[DFT (PBEsol)] Sr-Ca-Ag compound SrCaAg3 (Cmcm), (001) surface plane, t_film = 9.3 Å: surface energy = 0.8 J/m2
[vdW-DF] Y-Sc compound Y4Sc3 (I4/mmm), (101) surface plane, t_film = 6.8 Å (remark: doubtful: it includes the strain energy of another functional's geometry): surface energy = 1.2 J/m2
[DFT (r2SCAN)] Sr-Ir-Cu-Ga compound SrIr2CuGa4 (R-3m), (11-20) surface plane, t_film = 8.5 Å: surface energy = 1.1 J/m2
[DFT (PBEsol)] CuZnTe2 (copper zinc telluride) (P3m1), (11-20) surface plane, t_film = 6.2 Å: surface energy = 0.4 J/m2